DFT results

Calculations on Cs$_2$HgF$_5$ (P4/mmm) with vdW-DF3-opt2 yield a density of states within about 0.2 eV of the Fermi level of 0.745 states/eV per atom. With r2SCAN, we obtain for Zr$_7$In (Fm$\bar{3}$m) a density of states within about 0.2 eV of the Fermi level of 1.235 states/eV per atom. Calculations on AuCu2SbS4 (I-42m) (-2% uniaxial strain along [001]) with PBEsol+D3(BJ) yield a density of states within about 0.2 eV of the Fermi level of 0.141 states/eV per atom. Calculations on Nb$_3$VSn$_2$ (Amm2) with optB86b-vdW yield a density of states within about 0.2 eV of the Fermi level of 0.543 states/eV per atom. Calculations on CaPdCuP$_2$ (I$\bar{4}$m2) with LDA yield a density of states within about 0.2 eV of the Fermi level of 0.209 states/eV per atom. Calculations on Ir$_3$Mg (Cmmm) with HSE12 yield a density of states within about 0.2 eV of the Fermi level of 0.462 states/eV per atom and a mean Fermi velocity of 7.113 10⁵ m/s. Calculations on Mo6PtCu (Pm-3) with WC yield a density of states within about 0.2 eV of the Fermi level of 0.825 states/eV per atom. Calculations on Ta4Pd5Pt (Cmmm) with PBEsol yield a density of states within about 0.2 eV of the Fermi level of 0.645 states/eV per atom. With r2SCAN, we obtain for LaAuSn (P6$_3$mc) ((0001) biaxial strain, ε = -2%) (remark: doubtful: the average over energy may be far from the value at the Fermi level itself, and can even change the other way) a density of states within about 0.2 eV of the Fermi level of 0.381 states/eV per atom. With PBEsol, we obtain for Ca$_2$PdAuP$_2$ (P$\bar{6}$m2) a density of states within about 0.2 eV of the Fermi level of 0.233 states/eV per atom, a shear modulus (Hill average) of 37.82 GPa, a Young's modulus (Hill average) of 98.61 GPa, an elastic constant C11 of 182.6 GPa, an elastic constant C12 of 106.5 GPa and an elastic constant C13 of 37.64 GPa. Calculations on WPdSi$_2$ (P4/mmm) with PBEsol+SOC yield a density of states within about 0.2 eV of the Fermi level of 0.488 states/eV per atom and a mean Fermi velocity of 3.961 10⁵ m/s. Calculations on ScZr2Zn6 (P6/mmm) with r2SCAN yield a density of states within about 0.2 eV of the Fermi level of 0.613 states/eV per atom. With SCAN, we obtain for LaNi2P2 (I4/mmm) (on the lattice of ZrNi2P2) a density of states within about 0.2 eV of the Fermi level of 0.273 states/eV per atom. With TM, we obtain for CaCo$_2$Si$_2$ (I4/mmm) (in the unit cell of CaAg$_2$Si$_2$) a density of states within about 0.2 eV of the Fermi level of 0.562 states/eV per atom, a spin polarisation near the Fermi level of 13.79 % and a largest spin moment on one atom of 0.576 μB. With PBEsol, we obtain for Hf$_2$GaN (P6$_3$/mmc) a density of states within about 0.2 eV of the Fermi level of 0.287 states/eV per atom, a shear modulus (Hill average) of 107.3 GPa, a Young's modulus (Hill average) of 266.3 GPa, an elastic constant C11 of 309.4 GPa, an elastic constant C12 of 94.35 GPa and an elastic constant C13 of 114.7 GPa. With r2SCAN, we obtain for Rh$_5$Pd (P4/mmm) a density of states within about 0.2 eV of the Fermi level of 1.410 states/eV per atom, a Drude plasma energy (mean over directions) of 7.818 eV, a Drude plasma energy (in the basal plane) of 8.091 eV, a Drude plasma energy (along c) of 7.240 eV, a resistivity times mean free path, ρλ (mean over directions) of 4.161 10⁻¹⁶ Ω m² and a resistivity times mean free path, ρλ (in the basal plane) of 3.832 10⁻¹⁶ Ω m². With HSE06, we obtain for ScZrRuFe (F$\bar{4}$3m) ((001) biaxial strain, ε = -0.75%) a density of states within about 0.2 eV of the Fermi level of 0.382 states/eV per atom, a mean Fermi velocity of 7.222 10⁵ m/s, an energy relative to the unstrained cell of 1.975 meV/atom and a mean in-plane stress, positive in tension of -2.754 GPa. Calculations on NbPtAg4 (F-43m) with AM05 yield a density of states within about 0.2 eV of the Fermi level of 0.699 states/eV per atom. Calculations on TaAg$_2$ (Cmcm) with r2SCAN yield a density of states within about 0.2 eV of the Fermi level of 0.556 states/eV per atom, a Drude plasma energy (mean over directions) of 3.647 eV and a resistivity times mean free path, ρλ (mean over directions) of 15.43 10⁻¹⁶ Ω m². With HSE06, we obtain for CaIrSn (P4/nmm) (biaxially strained by +3% in the (001) plane, cell otherwise fixed) a density of states within about 0.2 eV of the Fermi level of 0.386 states/eV per atom, an energy relative to the unstrained cell of 25.17 meV/atom and a mean in-plane stress, positive in tension of 5.423 GPa. Calculations on FeSi$_2$ (Fm$\bar{3}$m) with LDA yield a density of states within about 0.2 eV of the Fermi level of 0.840 states/eV per atom and a mean Fermi velocity of 4.207 10⁵ m/s. With PBEsol, we obtain for SrZnGa (P63/mmc) a density of states within about 0.2 eV of the Fermi level of 0.696 states/eV per atom, a Drude plasma energy (mean over directions) of 4.746 eV, a Drude plasma energy (in the basal plane) of 4.332 eV, a Drude plasma energy (along c) of 5.481 eV, a resistivity times mean free path, ρλ (mean over directions) of 12.72 10⁻¹⁶ Ω m² and a resistivity times mean free path, ρλ (in the basal plane) of 14.87 10⁻¹⁶ Ω m². Calculations on SrLaAg$_2$Sb$_2$ (P$\bar{3}$m1) with HSE06 yield a density of states within about 0.2 eV of the Fermi level of 0.312 states/eV per atom. Calculations on ZrZnCuIn (F$\bar{4}$3m) with r2SCAN yield a density of states within about 0.2 eV of the Fermi level of 0.344 states/eV per atom, a mean Fermi velocity of 5.041 10⁵ m/s, a Drude plasma energy (mean over directions) of 4.144 eV and a resistivity times mean free path, ρλ (mean over directions) of 17.78 10⁻¹⁶ Ω m².